Calculated properties

the study of adsorption in BEEF-vdW (on RPBE's structures) predicts that a (111) slab of Al4Be2Co [Cmcm, no. 63] (slab: large) has a BEEF-vdW ensemble uncertainty in the Cl adsorption energy of 0.18 eV, a BEEF-vdW uncertainty in the adsorption energy of OH of 0.30 eV and a BEEF-vdW ensemble spread of the difference between the Cl* and OH* binding energies of 0.15 eV.
the study of adsorption in BEEF-vdW (on RPBE's structures) predicts that a (103) slab of AlZn2 [I4/mmm, no. 139] (slab: large) has a BEEF-vdW ensemble uncertainty in the Cl adsorption energy of 0.20 eV, a BEEF-vdW uncertainty in the adsorption energy of OH of 0.31 eV and a BEEF-vdW ensemble spread of the difference between the Cl* and OH* binding energies of 0.21 eV.